Calculated properties

compound, symmetry, method, result
Cs4CdHgBr2, Amm2, r2SCAN, mean separation ⟨d⟩ between cadmium and its 2 closest neighbors 2.922 Å
Zn3CdO2S2, C2, HSE06, mean separation ⟨d⟩ between cadmium and its 2 closest neighbors 2.224 Å; mean separation ⟨d⟩ between zinc and its 2 closest neighbors 2.001 Å
ordered Cd0.5Hg0.5O, Pmmn, rVV10, mean separation ⟨d⟩ between cadmium and its 2 closest neighbors 2.377 Å